DFT results

Compound	Space group	Case	Functional	Result
Al3PtNb2	#65	under biaxial strain of +2% in the (001) plane	DFT (PBEsol)	density of states within about 0.2 eV of the Fermi level 0.420 states/eV per atom; energy relative to the unstrained cell 9.675 meV/atom; mean in-plane stress, positive in tension 4.350 GPa
Hf4InB2P	P-6m2	on the lattice of Nb4InB2P	optB88-vdW	density of states within about 0.2 eV of the Fermi level 0.480 states/eV per atom
Ge5C	P3m1	-	WC	density of states within about 0.2 eV of the Fermi level 0.105 states/eV per atom
L12 AuPd3	-	-	OFR2	density of states within about 0.2 eV of the Fermi level 1.284 states/eV per atom
Y3RuZn2	P4/mmm	-	DFT (r2SCAN)	density of states within about 0.2 eV of the Fermi level 0.725 states/eV per atom; Drude plasma energy (mean over directions) 4.755 eV; Drude plasma energy (in the basal plane) 4.916 eV; Drude plasma energy (along c) 4.415 eV; resistivity times mean free path, ρλ (mean over directions) 11.33 10⁻¹⁶ Ω m²; resistivity times mean free path, ρλ (in the basal plane) 10.48 10⁻¹⁶ Ω m²
WAl	P4/mmm	-	hybrid DFT (HSE06)	density of states within about 0.2 eV of the Fermi level 0.442 states/eV per atom; mean Fermi velocity 8.735 10⁵ m/s
LaCu3B	Pm-3m	on the lattice of LaRh3B	WC	density of states within about 0.2 eV of the Fermi level 0.562 states/eV per atom
Ta3B4	#71	-	r²SCAN-L	density of states within about 0.2 eV of the Fermi level 0.272 states/eV per atom